Computed values

LDA gives HfTi3N4 (Pm-3m) (remark: doubtful: it includes the strain energy of another functional's geometry) an enthalpy of mixing ΔH_mix from the Fm-3m end members HfN and TiN of 34.12 meV atom⁻¹. LDA gives HfTiN2 (P4/mmm) (remark: doubtful: it includes the strain energy of another functional's geometry) an enthalpy of mixing ΔH_mix from the Fm-3m end members HfN and TiN of 36.37 meV atom⁻¹.